Crystal  System  Theory  Remark  Energy of the equally strained crystal that it was cut from relative to the bulk monoclinic (P21/c) phase without strain [meV per cation]
freestanding (100)-oriented ZrO₂ thin film 6 cation layers thick, cut from the ferroelectric orthorhombic Pca2_1 phase  polar axis c, at +3% biaxial strain, bare  LDA on r2SCAN+rVV10 geometries  not checked against measurements  169.5